First-principles data

Within HSE06-D3//r2SCAN+rVV10, GaMe2Cl adsorbed on α-cristobalite SiO2(101) with 4.9 single silanols per nm² (molecular adsorbate, areal density 0.61 nm⁻²) (remark: the same calculation in r2SCAN+rVV10 missed its lab check; counts from the monomer, though the vapour can be largely dimers) is found to have an energy of adsorption, negative when adsorption is favorable of -1.18 eV.